Simulation summary

According to HSE06-D3(BJ)//r2SCAN+rVV10 with a ωB97M-V cluster correction, the reaction Ge2H6(g) → GeH3* + GeH3* (dissociative adsorption) at the two atoms of one dimer (bare Ge and bare Ge) on otherwise H-terminated Si0.75Ge0.25(001)-(2×1), coherently strained to Si (−1.0% strain) (2.36 nm² cell) (remark: not checked against measurements; one random arrangement of the alloy; other bonds change too; the product isn't quite the equation's) has an energy of reaction, from isolated reactants to product of -0.83 eV. According to r2SCAN+rVV10, the reaction InCl3(g) → InCl2* + Cl* (dissociative adsorption; the two halves go to neighbouring atoms of two dimers in one row) at whichever two nearby dimer atoms give the lowest path (bare Si and bare Si) on bare Si(001)-2×1 surface (2.36 nm² cell) (remark: this method missed its lab check on barriers; a barrierless path may exist; a higher saddle may lie on the way; a lower path may exist; a spin crossing wasn't calculated; a state with two lone dangling bonds may have a lower, spin-polarized form; other bonds change too; the path was followed in a higher electronic state; the saddle covers only a later part of the step; the saddle may be that of another motion) has a forward barrier from the beginning of the reaction path of 0.04 eV, an ETS relative to separated reactants of -3.05 eV and an activation energy of the reverse reaction of 0.74 eV. According to r2SCAN+rVV10, a surface F atom (bonded to 2 Hf; 0.5 Å below the adsorbate-free surface's top heavy atom) beside intact adsorbed SiMe3(NMe2) on fluorinated monoclinic HfO2(-111) with a surface F density of 18.3 × 10¹⁴ cm⁻² (coverage 0.76 per nm²) (remark: the surface is metastable, as it has a lower form; a bond of the surface opens) has a min. F-Hf bond distance of 2.07 angstrom and a length of the longest fluorine–hafnium bond of 2.35 angstrom. According to r2SCAN+rVV10 with HSE06 band edges, interstitial K in zinc-blende InAs in F-43m (in the growth that favours it most, with chemical potentials relative to the elements of -0.99 eV for K) (remark: a lower state may be missing; not checked against measurements) has a formation energy (charge +1, Fermi level at VBM) of 1.25 eV and a defect formation enthalpy with the Fermi energy at midgap of 1.46 eV. At the r2SCAN-D4/SMD//B3LYP-D4 level, the aqueous cleavage of the Ge-Si bond of Ge(OH)2F-SiH3 (a cluster model of SiGe) by water (3 further explicit waters, in pure water, an alternative to the lowest path found, associative path) (remark: this method missed its lab check; the vibrations don't confirm a saddle; ωB97M-V's barriers for Ge and SiGe are far above those from measured etch rates) shows a Δ‡G at 25 °C (greatest increase from the reactants or any preceding local minimum) of 172.9 kJ/mol. According to scalar-relativistic r2SCAN, an isolated pair of neutral Mo and Ag atoms (lowest electronic state found, spin-unrestricted) has an expectation value of the total spin-squared operator S² at r = 0.3 Å of 3.77, an expectation value of the total spin-squared operator S² at r = 0.35 Å of 3.76, an expectation value of the total spin-squared operator S² at r = 0.4 Å of 0.81, an expectation value of the total spin-squared operator S² at r = 0.45 Å of 3.89, an expectation value of the total spin-squared operator S² at r = 0.5 Å of 8.78 and an expectation value of the total spin-squared operator S² at r = 0.6 Å of 3.81. According to transition-state theory with Eckart tunneling on ωB97M-V//ωB97X-D3(BJ), the vapor-phase conversion of TaF5 and Si2H6 into TaHF4 and SiH3SiH2F by exchange of ligands (remark: not checked against measurements) has a log10 P_rxn (per collision, T = 100 °C, high-pressure limit) of -14.1, a log10 P_rxn (per collision, T = 200 °C, high-pressure limit) of -12.1, a log10 P_rxn (per collision, T = 300 °C, high-pressure limit) of -10.8 and a log10 P_rxn (per collision, T = 400 °C, high-pressure limit) of -9.9. According to HISS, a N monovacancy in β-Si3N4 (on the N site with 3 Si neighbours at a mean 1.73 Å, net spin 0 μB at charge +1 and 1 μB at charge 0) (remark: such barriers missed their lab check, and real ones can be far lower) has a Marcus barrier for electron capture in charge state +1 of 0.93 eV, a classical barrier to hole trapping by the defect in charge state 0, from configuration-coordinate curves of 2.16 eV and a nonradiative hole capture barrier in the Marcus approximation, charge state 0 before capture of 1.04 eV. At the LAK ΔSCF on r2SCAN geometries level, an O atom (neighbours Ga at 1.91 Å (which has 5 O), Ga at 1.92 Å (5 O), Zn at 1.94 Å (4 O); 2.79 Å from the defect) at an O vacancy holding one H (charge +1; as H on metal; the missing O was bonded to 1 Ga and 3 Zn; nearest metals Ga at 1.8 Å, Zn at 1.9 Å, Zn at 2.9 Å, Zn at 3.1 Å and Ga at 3.3 Å) in a-InGaZnO4 (cooling rate 3 K/ps) (remark: not checked against measurements; a learned potential made the glass; includes a lasting rearrangement of the glass; without the cell's charged background, about 0.2 eV higher per unit of positive charge) shows an O 1s core-level shift (CLS) from the mean O binding energy in the pristine film of 0.31 eV. According to rev-vdW-DF2, free-standing 2H-MoS2 monolayer with an adsorbed Te atom (remark: not checked against measurements) has a binding energy of the free neutral atom to the sheet (positive if bound) of 1.23 eV. According to r2SCAN, an O atom (bonded to 1 In and 3 Zn; 3.09 Å from the defect) at an O vacancy holding one H (charge +1; as H on metal; the missing O was bonded to 4 Zn; nearest metals Zn at 1.8 Å, Zn at 1.8 Å, Zn at 2.4 Å, Zn at 2.9 Å and Zn at 3.1 Å) in amorphous In-Zn-O with In:Zn = 1:5 (remark: such values missed their lab check; a learned potential made the glass) has a ¹⁷O QCC (C_Q) of -2.55 MHz and an electric field gradient asymmetry parameter of 0.76. According to optB88-vdW//rev-vdW-DF2, Ru(C2H4)/Ru(0001) (remark: the same calculation in rev-vdW-DF2 missed its lab check) has a formation energy, ΔE_form, using solid Ru, CH4 gas and H2 gas as references of 2.32 eV. According to ωB97M-V//ωB97X-D3(BJ), the gas-phase dissociation TiCl3(OPh)⁻ → TiCl2(OPh) + Cl⁻ (remark: not checked against measurements) has an energy change on dissociation at 0 K of 2.90 eV. At the r2SCAN+rVV10 level, an O atom (bonded to H and C) of intact adsorbed acetic acid on bare, unpassivated (0001) surface of the α polymorph of Al2O3 (coverage 0.73 per nm²) (remark: at best metastable, as a reacted form is lower) shows a r(O-H) of 0.97 angstrom, a r(O-C) of 1.32 angstrom and a z coordinate relative to the highest non-hydrogen atom of the slab without adsorbate of 4.3 angstrom. At the r2SCAN with semicore states level, an In atom (bonded to 6 O at 2.14 to 2.24 Å) in amorphous In-Ga-O with In:Ga = 3:1 (defect-free, quenched sample 4) (remark: such values missed their lab check, which had only other elements; a learned potential made the glass) shows a ¹¹⁵In C_Q of -113 MHz. According to LDA, layered hexagonal (held flat) Zn0.67Mg0.33O with Na on 4.17% of the cation sites and compensating vacancies on 2.08% of the O sites (stress-free, one quasi-random Zn30Mg16Na2O47 cell) (remark: the same calculation in HSE06 missed its lab check) has a computed energy band gap (counting any defect levels) of 1.20 eV.